Simulation summary

trigonal Mn₃Fe₂Pd (P3m1)
functional: HSE06 hybrid DFT
remark: not the ground state
energy of formation: 0.04 eV per atom

NbHgI4 (C2/m)
functional: BEEF-vdW
remark: doubtful: it includes the strain energy of another functional's geometry
energy of formation: -0.49 eV per atom

orthorhombic Sr₄In₂Hg₆Sn₃Ge₅ (Fmm2)
functional: HSE06 hybrid DFT
energy of formation: -0.27 eV per atom

triclinic C₆H₁₁NSe₅ (P1)
functional: rVV10
energy of formation: 0.06 eV per atom

tetragonal Zn₂SnSiP₄ (I4̄)
functional: SCAN+rVV10
energy of formation: -0.29 eV per atom

orthorhombic SrV₂O₅ (Pmmn)
functional: r2SCAN meta-GGA
energy of formation: -2.92 eV per atom

trigonal Hf₂ZrSn₂Te₁₀ (P3̄m1)
functional: rev-vdW-DF2
energy of formation: -0.53 eV per atom

orthorhombic Au₄SnGeSb₂ (Imma), Imma ordered phase, 46% dissimilar pairs
functional: r2SCAN+SOC
remark: doubtful: it includes the strain energy of another functional's geometry
energy of formation: 0.02 eV per atom